Formula & Space group & Case & Method & Lattice constant a [Å] & Lattice constant b [Å] & Lattice constant c [Å] & Density [g/cm³] & Mean distance to the nearest neighbour [Å] & Shortest distance from Cr to its first shell of neighbours [Å] \\
\hline
TiCrCN & Cm, no. 8 & (001)-plane biaxial strain: +3.6% & GGA-PBEsol & 5.243 & 3.098 & 4.975 & 5.542 & 2.092 & 2.067 \\